Q: What does HSEsol give for orthorhombic LaV3O9 (space group C2221, #20)?
A: The V/N is 15.9 Å3/atom.

Q: What does r²SCAN give for the (21-31) surface of rhombohedral NdCo12B6 (space group R-3m, #166)?
A: The surface energy γ is 2.65 J/m2.

Q: What does DFT-LDA give for the (10-12) surface of Zr5Al3N (space group P63/mcm)?
A: The work function φ is 4.24 eV.

Task: estimate the r²SCAN result for ZrWO4 (space group P-1).
Answer: density ρ 8.06 g cm⁻³, ΔE vs. competing phases 109 meV atom⁻¹ and cohesive energy (E_coh) 6.97 eV/atom

Task: estimate the r²SCAN result for NaCl-type DyP.
Answer: shear modulus 66 GPa and Young's modulus E 161 GPa

Task: estimate the r²SCAN result for the (100) surface of tetragonal CaIn2SnN4 (space group I-42m, #121).
Answer: work function φ 3.69 eV

Task: estimate the HSE result for sinoite (Si2ON2).
Answer: calculated bandgap 6.61 eV

Task: estimate the r2SCAN+rVV10 result for Mn3Si2Se6 (space group P-31c).
Answer: shear modulus 30 GPa and Young's modulus E 75 GPa

Task: estimate the r2SCAN+U result for the (100) surface of tetragonal CaMn2F6 (space group P42/mnm, #136).
Answer: surface energy γ 0.63 J/m2

Task: estimate the r²SCAN result for tetragonal Sr4Nb4O11 (space group P4/mmm, #123).
Answer: net magnetic moment μ 0.00 μ_B/atom

Q: What does r²SCAN give for the (201) surface of tetragonal Ti5Si4 (space group P41212, #92)?
A: The work function φ is 4.18 eV.

Q: What does r2SCAN, with the LDA for the positron give for orthorhombic TaVMo (space group Imma, #74)?
A: The defect-free positron lifetime τ_bulk is 114 ps.

Task: estimate the the RPA on formation and cohesion (on r2SCAN's orbitals) result for tetragonal ZrTi2Al5 (space group I4/mmm, #139).
Answer: RPA atomization energy per atom 4.39 eV/atom

Q: What does r²SCAN give for the (102) surface of tetragonal Ti2NbPd (space group P4/mmm, #123)?
A: The work function φ is 4.23 eV.

Task: estimate the r²SCAN result for monoclinic Ti8Nb2Os (space group C2/m, #12).
Answer: calculated bandgap 0.00 eV

Task: estimate the r²SCAN result for Ba2Bi2O5 (space group P21/c).
Answer: bulk modulus K 48 GPa